Simulation summary

* BaO in the rock-salt structure with Ca occupying 2 of the 16 Ba sites in the cell, one quasi-random cell, stress-free, space group Fmmm, pseudocubic axes a ≤ b ≤ c: PBEsol on r2SCAN+rVV10 geometries (remark: not checked against measurements; its symmetry isn't settled) mean Born effective charge of O along a -2.72 e, mean Born effective charge of O along b -2.72 e, mean Born effective charge of O along c -2.72 e
* amorphous ternary oxide containing gallium and zinc in a mole ratio of 1 to 5, O atom (bonded to 1 Ga and 2 Zn; 3.23 Å from the defect) at interstitial H (charge -1; as a hydroxyl; nearest metals Zn at 2.5 Å, Zn at 2.6 Å, Zn at 2.7 Å, Zn at 2.8 Å and Zn at 2.9 Å): DFT (r2SCAN) (remark: not checked against measurements; a learned potential made the glass; metals trap two of the electrons, and in HSE06 such forms are almost never as stable as charge +1; includes a lasting rearrangement of the glass; without the cell's charged background, about 0.2 eV higher per unit of positive charge; with the core hole its sign may differ) initial-state O 1s binding-energy shift (relative to its element's mean in the defect-free film) -0.27 eV, initial-state O 1s binding-energy shift (relative to the same atom without the defect) -0.16 eV
* N2H4 on the cymene-covered Ru(10-15) surface (0.6 cymene nm⁻²), 1.69 nm² cell, cymene: p-cymene: optB88-vdW//rev-vdW-DF2 (remark: the same calculation in rev-vdW-DF2 missed its lab check on clean surfaces; the search may have missed a lower arrangement of the layer; the clean surface's cell may differ in width) change in adsorption energy from the clean surface (positive if weaker) 0.12 eV
* bare amorphous Al2O3, surface Al atom (bonded to 2 O, and to F and C of the adsorbate; 0.1 Å above the adsorbate-free surface's top heavy atom) beside reacted CF2 (split into CF (on Al and O) and F (on Al)), coverage 0.90 per nm²: r2SCAN ΔSCF on r2SCAN+rVV10 geometries (remark: its lab check passed, but had no case like this; one small patch, and a learned potential made the glass; its calibration, in a metal, may not carry over; other products may be lower) core-level Al 2p3/2 binding energy (from the vacuum level of the adsorbate-free surface, calibrated to one measured line) 79.49 eV
* zinc-blende GaAs [F-43m, cubic], complex formed by Se replacing As and an interstitial H atom, charge +1, spin 1/2, about C3v symmetry, nucleus: Se with 1 H at 1.76 Å and 3 Ga at 2.52 to 2.53 Å, part of the defect and with the most spin: hybrid DFT (HSE06) (remark: this charge is never the stable one) net spin on the atom (in its Voronoi cell) 0.373 electrons, net s spin on the atom (in its PAW sphere) 0.015 electrons, net p spin on the atom (in its PAW sphere) 0.247 electrons, net d spin on the atom (in its PAW sphere) 0.003 electrons
* hydrogen-terminated silicon (100)-(2×1) with one hydrogen atom at each end of every dimer, band of the rock of CH3 bonded to Al (the higher in wavenumber of 2 such; one mode per cell) at the reacting site after the step Si-H* + AlMe3 → Si-AlMe2* + CH4, 1.2 nm² per periodic cell: r2SCAN+rVV10 (remark: the product may have lower forms) harmonic wavenumber 729 cm-1, harmonic wavenumber with D in place of H 605 cm-1
* Sc in place of one Si atom 4.2 Å below the Si-terminated TaSi2(10-12) surface: RPBE on rescaled rev-vdW-DF2 geometries (remark: the same calculation in rev-vdW-DF2 missed its lab check on pure metals) substitution energy (Sc taken from solid Sc, Si returned to solid Si) 1.41 eV
* the aqueous cleavage of the Si-N bond of Si(OSi(OH)3)(OH)2-NHSiH3 (a cluster model of nitride with silica on it) by HF2⁻ with NH4⁺, 3 further explicit waters, etchant at 1 mol/L, its parts already together, associative path: B3LYP-D4/C-PCM (remark: this method missed its lab check; ωB97M-V's Si-N barriers are far below those from measured etch rates) Gibbs energy rise at 25 °C (between the two points that set ωB97M-V's barrier) 31.6 kJ/mol
* amorphous In-Ga-Zn oxide (In:Ga:Zn = 3:1:1), Zn atom (bonded to 4 O at 1.93 to 2.00 Å), defect-free, quenched sample 6: LAK on r2SCAN geometries (remark: such values missed their lab check; a learned potential made the glass) quadrupole coupling C_Q of ⁶⁷Zn -5.8 MHz
* (101) surface of α-cristobalite SiO2 with 4.9 Q³ silanols/nm², band of the scissor of CH2 bonded to two C (mixed with the bend of CH bonded to two C and Ru; 2 modes per cell) at the reacting site after the step Ru(chd)(CO)3 → Ru(chd)(CO)2* + CO (chd = 1,3-cyclohexadiene), 1.6 nm² per periodic cell: DFT (PBEsol) (remark: not checked against measurements; the product may have lower forms) infrared intensity (per cell, field normal to the surface) 0.4 km/mol
* wurtzite Al0.67Sc0.33N(0001) film sandwiched between Ti-terminated TiN(111) electrodes under short-circuit conditions, 8 cation planes thick, ordered alloy with zigzag chains of the rarer cation, rock-salt TiN strained to fit the film, single domain, with Al in place of the metal of the electrode's first plane at its top interface, polarized away from the top interface, at the interface that the polarization points toward: r2SCAN+rVV10 (remark: not checked against measurements; the electrode is strained by up to 5.6%; an interface reacted) distance from the film's outermost cations to the electrode's first plane 2.58 Å, buckling of the electrode's first plane 0.26 Å, Bader charge of the nearer half of the electrode 0.14 e/nm², mean Bader charge of the film's outermost N -2.23 e, greatest height of the film's N beyond its outermost cations -0.51 Å
* Si(111) surface with all other surface sites capped by H, reaction F* + H* → HF(g) (recombinative desorption) at two neighbouring top atoms (Si-F and Ge-H), in-plane supercell area 1.15 nm²: r2SCAN+rVV10 (remark: a state with two lone dangling bonds may have a lower, spin-polarized form) zero-point correction to the reaction energy (to the separated products) -0.03 eV
* wurtzite AlN with Mg on 18.8% of the cation sites and compensating vacancies on 6.25% of the N sites, stress-free, one quasi-random Al39Mg9N45 cell, lowest unconstrained path found for polarization reversal in 48 formula units: r2SCAN+rVV10 (remark: not checked against measurements) switching barrier 70.1 meV per formula unit
* fluorinated monoclinic HfO2(001), with 7.6 bridging F per nm², C atom (bonded to 3 H and Si; one of 5 alike) of intact adsorbed SiMe3(NHSiMe3), coverage 0.95 per nm²: r2SCAN on r2SCAN+rVV10 geometries (remark: one of several forms of this termination; the surface is metastable, as it has a lower form) Bader charge of C (ground state) -0.73 e, Bader charge of C (with the core hole, counting its charge) -1.37 e, adsorbate's gain of Bader electrons with the core hole (which overstates the charge transfer) 0.07, range of the initial-state C 1s shifts over the like atoms (highest less lowest) 0.45 eV
* an extra La atom in amorphous GeO2, mean over cells' lowest sites: DD-PBE0 on r2SCAN geometries (remark: not checked against measurements; a learned potential made the glass) transition level above valence band (+3/+1) 3.89 eV
* non-crystalline In2O3, O atom (bonded to 4 In at 2.09 to 2.41 Å), pristine, quenched model 5: r2SCAN with semicore states (remark: such values missed their lab check; a learned potential made the glass) quadrupole coupling C_Q of ¹⁷O -3.02 MHz
* the second transition state in the aqueous cleavage of the Si-O bond of Si(OH)3-OH by HF2⁻, 6 further explicit waters, etchant at 1 mol/L, associative path; at this point: H transfer: B3LYP-D4/C-PCM Si-O distance (bond to the leaving group) 1.759 Å, magnitude of the imaginary frequency 426 cm-1
* Al(C2H5)3 adsorbed on Al/Ru-terminated RuAl(110): r2SCAN+rVV10//rev-vdW-DF2 (remark: the same calculation in rev-vdW-DF2 missed its lab check; the slab's lower magnetic state isn't used) adsorption energy (negative if bound) -2.76 eV, formation energy (against Al(s), CH4(g) and H2(g)) 2.12 eV
* an adlayer of SiCl on Rh(100), 1.16 nm² cell: rev-vdW-DF2 work function (8.6 per nm²) 5.57 eV, mean Bader charge per adsorbate (8.6 per nm²) 0.73 e, work function (10.3 per nm²) 5.28 eV, mean Bader charge per adsorbate (10.3 per nm²) 0.79 e
* SiF3CH3 surface species on a Mo5Si3(110) slab with silicon termination: rev-vdW-DF2 zero-point energy change on adsorption 0.01 eV, net Bader charge on the adsorbate -0.07 e, work function change on adsorption (one adsorbate per 1.01 nm²) 0.02 eV, highest harmonic wavenumber of the adsorbate 3036 cm-1
* wurtzite ZnO [P63mc], Pd migration by the interstitial mechanism, path: the lowest for long-range travel within one plane, charge +1: DFT (r2SCAN) (remark: not checked against measurements) migration barrier 0.52 eV
* bare Ge(100), with buckled dimers (p(2×2)), C atom (in CH3O; bonded to 3 H and O) of the adsorbed product of the step MeOH → OMe* + H* (MeOH dissociates at a bond to H), coverage 0.78 per nm²: r2SCAN ΔSCF on r2SCAN+rVV10 geometries (remark: not checked against measurements; the product may have lower forms) core-level C 1s binding-energy shift (relative to C bonded to 3 H and O in gaseous MeOH) -1.88 eV, initial-state part of the C 1s shift (relative to C bonded to 3 H and O in gaseous MeOH) 0.37 eV, final-state (screening) part of the C 1s shift (relative to C bonded to 3 H and O in gaseous MeOH) -2.25 eV
* Y diffusion along the Rh(111)/O-terminated α-quartz SiO2(0001) coincidence interface, surface cell ratio 13:4, misorientation 13.9°, ε1 = -1.5% and ε2 = -1.5% in SiO2: DFT (PBEsol) (remark: the same calculation in r2SCAN missed its lab check; an idealized interface) energy of the substitutional Y above the most stable state of Y there 0.49 eV, energy of the pair of substitutional Y and a vacancy on Rh sites above the most stable state of Y there 0.00 eV
* InAl7N8 [Cm, monoclinic], Sc replacing Al, ordered compound, not a random alloy, Wyckoff site 2a, 4 × N at d_avg = 1.91 Å: DFT (r2SCAN) Bader charge of the Sc atom (defect charge 0) 1.89 e